Calculated properties

According to r²SCAN, ZrAuAl2 in Cmcm has a quadrupole coupling size (Au) of 277 MHz and a highest NQR line (Au) of 151 MHz.

According to HSE06 with spin–orbit coupling, Cu2O in P2_1/m has a undoped conductivity over relaxation time (third, 300 K) of 0.00044 ×10¹⁸ per Ω m s, a undoped conductivity over relaxation time (third, 600 K) of 0.039 ×10¹⁸ per Ω m s and a undoped conductivity over relaxation time (third, 900 K) of 0.22 ×10¹⁸ per Ω m s.

At the HSE level, Cr3(PO4)4 in Cccm shows a sizes of the largest moments within atomic spheres (Cr) of 2.53 μB and a sizes of the largest moments within atomic spheres (O) of 0.37 μB.

According to r2SCAN+rVV10, PbHgCl4 in C2/c has a field gradient Vzz (Hg) of -20.9 ×10²¹ V/m², a field gradient's asymmetry (Hg) of 0.10, a quadrupole coupling size (Hg) of 196 MHz and a highest NQR line (Hg) of 98.0 MHz.

According to HSE06 with spin–orbit coupling, BaYAgSe2S in Cmcm has a undoped Seebeck coefficient with scattering by density of states (900 K) of -602 μV/K.

At the r2SCAN with spin–orbit coupling level, InCrSbF6 in P1 shows an orbital moments (spins along [1 0.11 0.72], Cr) of -0.032 μB and an orbital moments (spins along [−0.04 1 0.24], Cr) of -0.010 μB.

According to r²SCAN, AgGeSiP3 in Cm has a rms displacement along one axis at 0 K (Ag) of 0.046 Å, a rms displacement along one axis at 0 K (Ge) of 0.041 Å, a rms displacement along one axis at 0 K (Si) of 0.049 Å and a rms displacement along one axis at 0 K (P) of 0.049 Å.

According to HSE06 with spin–orbit coupling, FePS in P2_1/c has a undoped conductivity over relaxation time (600 K) of 8.1e-05 ×10¹⁸ per Ω m s and a undoped conductivity over relaxation time (900 K) of 0.0066 ×10¹⁸ per Ω m s.

According to r2SCAN with HSE06 band edges, calcium on the lanthanum site (Ca_La) in Ca2LaNbO6 in Pc (in the growth environment that most promotes this defect) has a formation energy with Fermi level in mid gap of -0.28 eV.

According to r2SCAN with spin–orbit coupling, Sc3MnGa3Ge2 in P-62m has an orbital moments (spins along c, Mn) of 0.019 μB and an orbital moments (spins along a, Mn) of 0.015 μB.

According to r2SCAN with HSE06 band edges, chlorine on the oxygen site (Cl_O) in Cd3ZnO4 in Pmn2_1 (4b site (0.23, 0.68, 0.6), under growth conditions most favorable to the defect) (remark: further charges may be stable; Its formation energy is below zero at every Fermi level, so either the crystal takes up this defect in bulk, or a competing phase that would limit it isn't listed) has a formation energy with Fermi level in mid gap of -1.07 eV.

At the r2SCAN shifted to the HSE06 gap level, K2Cu3RhF12 in C2 shows a refractive index at 589 nm of 0.59.

According to r²SCAN, the 193Ir Mössbauer spectrum of La2IrCu3Ga4 in P-4m2 has a quadrupole splitting (Ir) of -0.31 mm/s, a field gradient Vzz (Ir) of -2.04 ×10²¹ V/m² and a field gradient's asymmetry (Ir) of 0.00.

At the r²SCAN level, ZrPdGa2 in Cmcm shows an energy above hull of 11 meV/atom.

According to r²SCAN, the 193Ir Mössbauer parameters of Ti4IrPd in P4/mmm has a quadrupole splitting (Ir) of -1.91 mm/s, a field gradient Vzz (Ir) of -12.4 ×10²¹ V/m² and a field gradient's asymmetry (Ir) of 0.00.

At the r2SCAN+U level, EuRh2 in Fd-3m shows a Curie temperature of 242 K, a mean field temperature of 264 K and a Curie Weiss temperature of 264 K.

According to r²SCAN, MgPtIrO6 in P-31c has a quadrupole coupling size (Ir) of 128 MHz and a highest NQR line (Ir) of 63.9 MHz.

At the r2SCAN with HSE06 band edges level, interstitial strontium (Sr_i) in Sr3GeO5 in P4/ncc (in the growth environment that most promotes this defect) (remark: further charges may be stable) shows a formation energy with Fermi level at valence band top (charge +2) of -0.76 eV.

According to HSE, tin on the copper site (Sn_Cu) in Cu2BeSnS4 in I-42m (remark: further charges may be stable) has a transition level above valence band (+3/+2) of 0.01 eV, a transition level below conduction band (+3/+2) of 1.14 eV, a transition level above valence band (+2/+1) of 0.12 eV, a transition level below conduction band (+2/+1) of 1.03 eV, a transition level above valence band (+1/0) of 1.13 eV and a transition level below conduction band (+1/0) of 0.03 eV.

According to r²SCAN, a neutral Sc vacancy in ScPdZn in Cmcm (Sc-rich) (remark: ends as Zn on Sc's site beside a vacancy of Zn) has a formation energy of 2.8 eV.

According to r2SCAN+rVV10 shifted to the HSE06 gap, PbPtO4 in C2/m has an onset of direct absorption at 10 per μm of 3.06 eV.

According to r2SCAN with HSE06 band edges, silicon on the nitrogen site (Si_N) in α-Ge3N4 (6c site (0.0, 0.68, 0.04), in equilibrium with the host's decomposition products) has a formation energy with Fermi level at valence band top (charge +2) of 4.45 eV.

According to r2SCAN with HSE06 band edges, interstitial K in wurtzite GaN in P63mc (in the growth that favours it most) has a formation energy with Fermi level in mid gap of 7.56 eV.

According to r²SCAN, CaIrPdSi2 in I-4m2 has a quadrupole coupling size (Ir) of 200 MHz and a highest NQR line (Ir) of 99.9 MHz.